{"formula": "K4Ag3SnF14", "sg": "R-3m", "xc": "DFT (r2SCAN)", "energy of formation [eV per atom]": -2.29}
{"formula": "Y5B2", "sg": "P-6m2", "xc": "DFT (r2SCAN)", "volume [Å³ per atom]": 23.7}
{"formula": "Ag2InGaSe4", "sg": "I-4", "xc": "r2SCAN+rVV10", "density [g/cm³]": 5.70, "energy above competing phases [meV/atom]": 1, "cohesive energy [eV/atom]": 3.35}
{"formula": "(101) Cs4Zn3CrO8 surface", "sg": "P-4", "case": "spin-unpolarized", "xc": "DFT (r2SCAN)", "remark": "may be polar", "surface energy [J/m²]": 0.31}
{"formula": "Ni2PtO4", "sg": "Imma", "xc": "a test of r2SCAN+U's magnetic order (no splitting calculated)", "remark": "not an altermagnet", "mean altermagnetic splitting in HSE06 [eV]": 0.000}
{"formula": "MoSbO4", "sg": "Pna2_1", "xc": "r2SCAN+U", "shear modulus [GPa]": 61, "Young's modulus [GPa]": 144}
{"formula": "Mg3(BO3)(CO3)(OH)", "sg": "P-1", "xc": "hybrid DFT (HSE06)", "volume [Å³ per atom]": 9.2}
{"formula": "Ca3Ti3Cu5", "sg": "Pmmn", "case": "spin-unpolarized", "xc": "DFT (r2SCAN)", "volume [Å³ per atom]": 19.6}
{"formula": "MgWAg2", "sg": "P2/m", "xc": "DFT (r2SCAN)", "net moment [μB per atom]": 0.00}
{"formula": "PrFeO3", "sg": "Pnma", "xc": "r2SCAN+U", "bulk modulus [GPa]": 180}
{"formula": "CaZn3O4", "sg": "Cm", "xc": "DFT (r2SCAN)", "volume [Å³ per atom]": 13.1}
{"formula": "Co2FeSe3", "sg": "P2_1/m", "case": "double counting: fixed, kelvin: 600", "xc": "PBEsol+DMFT at 600 K with a fixed double counting, paramagnetic", "paramagnet's gap by DMFT [eV]": 0.0, "mass enhancement by DMFT": 2.18, "electronic heat capacity coefficient γ by DMFT, per formula unit [mJ/(mol K²)]": 35.0, "lasting local moment by DMFT [μB]": 1.60, "instantaneous local moment by DMFT [μB]": 2.42}
{"formula": "ZrWN2", "sg": "P21/m", "xc": "DFT (r2SCAN)", "net moment [μB per atom]": 0.00}
{"formula": "CaBiFeO4", "sg": "P2_1/c", "xc": "r2SCAN+U", "calculated band gap [eV]": 2.77}
{"formula": "(111) CsAgSn2 surface", "sg": "Fd-3m", "xc": "DFT (r2SCAN)", "surface energy [J/m²]": 0.41}
{"formula": "InMoO3", "sg": "P21/m", "xc": "DFT (r2SCAN)", "volume [Å³ per atom]": 16.0}
{"formula": "Mn2Ni2SiSb", "sg": "I-42d", "xc": "DFT (r2SCAN)", "largest atomic moment [μB]": 3.58, "magnetisation [T]": 0.92, "size of the spin polarisation at Fermi level [%]": 39, "lead of parallel spins over the best other order [meV per magnetic atom]": 180.4}
{"formula": "Ba4MnTi3(BO3)8", "sg": "R-3c", "xc": "r2SCAN+rVV10", "remark": "the magnetic order is undecided", "net moment [μB per atom]": 0.07}
{"formula": "CoRhZrTe6", "sg": "Cm", "xc": "r2SCAN+rVV10", "largest atomic moment [μB]": 1.34, "magnetisation [T]": 0.00, "size of the spin polarisation at Fermi level [%]": 0.00, "lead of parallel spins over the best other order [meV per magnetic atom]": -9}
{"formula": "Ir3Cu5", "sg": "P4/mmm", "xc": "DFT (r2SCAN)", "density [g/cm³]": 14.78, "energy above competing phases [meV/atom]": 32, "cohesive energy [eV/atom]": 5.07, "states at Fermi level [per eV per atom]": 0.50}
{"formula": "cyclododecasulfur (sulfur)", "case": "(011)-oriented surface", "xc": "r2SCAN+D4", "surface energy [J/m²]": 0.11}
{"formula": "ScNiAg3Bi3", "sg": "I4/mmm", "xc": "r2SCAN+rVV10", "net moment [μB per atom]": 0.00}
{"formula": "(20-25) Cs2NaMo3O9F3 surface", "sg": "R3", "xc": "r2SCAN+rVV10", "surface energy [J/m²]": 0.48}
{"formula": "Ba2Ta4Se3S5", "sg": "Pmc2_1", "xc": "r2SCAN+rVV10", "density [g/cm³]": 7.29, "energy above competing phases [meV/atom]": 27, "cohesive energy [eV/atom]": 5.90}
{"formula": "(103) molybdenum monocarbide surface", "sg": "I4_1md", "xc": "DFT (r2SCAN)", "surface energy [J/m²]": 3.48}
{"formula": "Fe2BP", "sg": "P2_1", "xc": "DFT (r2SCAN)", "volume [Å³ per atom]": 9.5}
{"formula": "(10-1) LiBC2O6 surface", "sg": "C2", "xc": "DFT (r2SCAN)", "surface energy [J/m²]": 0.63}
{"formula": "Zr2Mn3Si", "sg": "P6_3/mmc", "xc": "DFT (PBEsol)", "calculated band gap [eV]": 0.00}
{"formula": "VBe3", "sg": "Pm-3m", "xc": "DFT (r2SCAN)", "net moment [μB per atom]": 0.00}
{"formula": "CoScVS4", "sg": "C2/m", "xc": "r2SCAN+rVV10", "energy of formation [eV per atom]": -1.31}
{"formula": "(101) L10 FeNi surface", "sg": "P4/mmm", "xc": "DFT (r2SCAN)", "work function [eV]": 4.90}
{"formula": "hafnium carbonate", "sg": "Pa-3", "xc": "r2SCAN+rVV10", "energy of formation [eV per atom]": -2.19}